First-principles data

| Crystal | Symmetry | Case | Theory | Remark | Defect formation enthalpy ΔH_f [eV] |
|---|---|---|---|---|---|
| Ba2MgSeO6 | Fm-3m | neutral O vacancy, 40-atom cell, from the pure elements | BLYP | doubtful: it includes the strain energy of another functional's geometry | 1.68 |
| Mg₂Ga₅ | I4/mmm, No. 139 | v_Mg[0], 28-atom cell, Mg-rich growth conditions | DFT-PBEsol | doubtful | 0.99 |
| ordered LiIn₀.₅Al₀.₅Se₂ | I4̄2m, No. 121 | v_Li[0], 40-atom supercell, elemental reference states | DFT-HSE06 | doubtful: it includes the strain energy of another functional's geometry | 3.72 |
| ordered Ga₀.₇₅Al₀.₂₅As | R3m, No. 160 | v_Al[0] (site 1 of 2), 48-atom supercell, elemental reference states | DFT-HSE06 | doubtful: it includes the strain energy of another functional's geometry | 4.80 |
| SrBeSbH | P3m1 | neutral Sr vacancy, 72-atom cell, from the pure elements | PET-OMat-S (machine-learned potential) | - | 3.29 |
| ordered HfSn₀.₅Ge₀.₅O₄ | C2/m, No. 12 | v_Hf[0], 36-atom supercell, elemental reference states | MACE-MPA-0 (machine-learned potential) | - | 16.05 |
| HfZr₃NbN₅ | R3m, No. 160 | Bᵢ[0], 30-atom supercell, elemental reference states | rev-vdW-DF2 | doubtful: it includes the strain energy of another functional's geometry | 3.99 |
| Sr₂Pd₃Ge | R3̄m, No. 166 | v_Sr[0], 24-atom supercell, elemental reference states | DFT-HSE06 | doubtful: it includes the strain energy of another functional's geometry | 0.50 |
| CsRbHgSn | Amm2 | neutral Hg interstitial, 32-atom cell, from the pure elements | DFT-HSE06 | doubtful: it includes the strain energy of another functional's geometry | 0.47 |
| CeRu2Ge2 | I4/mmm | neutral Ce vacancy, 25-atom cell, from the pure elements | MACE-MPA-0 (machine-learned potential) | - | 4.18 |
| Ag6InGa8 | R-3 | neutral In-on-Ga antisite (10-fold site), 30-atom cell, from the pure elements | PET-MAD-S 1.6 (machine-learned potential) | - | 0.10 |
| Pd5Au | C2/m | neutral Au-on-Pd antisite (site 3 of 3), 36-atom cell, Au-rich | SG4 | doubtful: it includes the strain energy of another functional's geometry | -0.21 |
| Pd₁₃Tl₉ | P3̄m1, No. 164 | v_Pd[0] (site 4 of 4), 44-atom cell, Tl-rich growth conditions | PET-OMAD-S (machine-learned potential) | - | 0.03 |
| Sr₂Au₄AgZn₃ | P4̄m2, No. 115 | v_Au[0] (site 3 of 3), 30-atom supercell, elemental reference states | DFT-PBEsol | - | 0.72 |
| GaBAs₂ | Fmm2, No. 42 | As_Ga[0] (site 2 of 2), 32-atom supercell, elemental reference states | SCAN | doubtful: it includes the strain energy of another functional's geometry | 1.93 |
| Hf₄O | R3̄, No. 148 | v_O[0] (site 2 of 2), 30-atom cell, O-rich growth conditions | SevenNet-0 (machine-learned potential) | - | 5.50 |
| TaCuAl₂ | P4/mmm, No. 123 | v_Al[0], 32-atom supercell, elemental reference states | DFT-PBEsol | - | 2.47 |
| ordered Mg₀.₅Cd₀.₅In₂O₄ | R3m, No. 160 | Mgᵢ[0], 28-atom supercell, elemental reference states | DFT-HSE06 | doubtful: it includes the strain energy of another functional's geometry | 0.86 |
| defect chalcopyrite HgAl₂S₄ | - | Hg_S[0], 35-atom supercell, elemental reference states | DFT-HSE06 | doubtful: it includes the strain energy of another functional's geometry | 4.02 |
| Al₃BN₂P₂ | P4̄m2, No. 115 | v_B[0], 64-atom supercell, elemental reference states | DFT-r2SCAN | - | 2.73 |
| ZnTe₂V₂O₁₀ | P1̄, No. 2 | Va_Te[0], 30-atom supercell, elemental reference states | rev-vdW-DF2 | doubtful: it includes the strain energy of another functional's geometry | 6.14 |
| Ni₅Ga₂Sb | I4/mmm, No. 139 | Ga_Sb[0], 32-atom supercell, elemental reference states | DFT-PBEsol | - | -0.43 |
| TaSe₄ | C2/c, No. 15 | Se_Ta[0], 30-atom cell, Se-rich growth conditions | PET-OMat-S (machine-learned potential) | - | 2.37 |
| Cs₂GeBr₆ | Fm3̄m, No. 225 | Br_Ge[0], 36-atom supercell, elemental reference states | PBEsol+D3(BJ) | doubtful: it includes the strain energy of another functional's geometry | 3.34 |